{"compound": "Ru/Mo interface with (0001)_hcp ∥ (001)_bcc", "system": "listed from the bottom up, matched at 5:3 surface cells, strained by up to 2.6%, each crystal's close-packed rows turned from the last one's by 14°", "method": "LAK + Landauer transport", "remark": "the same calculation in r2SCAN missed its lab check; an idealized interface; a lower structure may exist", "specific resistance [fΩ m²]": 1.15, "mean electron reflectance for upward incidence from the lower Ru [%]": 68.9, "mean probability of electron backscattering into the upper Mo for incidence from that side [%]": 54.5, "specific Landauer conductance (per unit area) [×10¹⁵ S/m²]": 0.5381}
{"compound": "TaN(111)/Rh(111) contact (N-terminated rock-salt TaN, fcc Rh)", "system": "listed from the bottom up, matched at 3:4 surface cells, strained by up to 0.1%, each crystal's close-packed rows turned from the last one's by 30°", "method": "r²SCAN + Landauer transport", "remark": "this method missed its lab check on sharp joins of pure metals; an idealized interface; it has moments that may be an artifact; a lower structure may exist", "specific resistance [fΩ m²]": 2.12, "mode-averaged reflection probability of electrons injected from the bottom TaN electrode [%]": 77.5, "mean probability of electron backscattering into the upper Rh for incidence from that side [%]": 82.8, "specific Landauer conductance (per unit area) [×10¹⁵ S/m²]": 0.3781}